Q: What does r²SCAN give for an ordered Ge0.5Si0.5O2(100) slab in No. 65 (6.1 Å slab)?
A: The electron affinity (EA) is 4.5 eV.

Task: estimate the PBE result for the neutral vacancy (v_Si) in diamond cubic Si (54-atom supercell).
Answer: average displacement of first-nearest-neighbor atoms away from the defect site -0.115 Å and largest displacement magnitude among host-lattice atoms 0.115 Å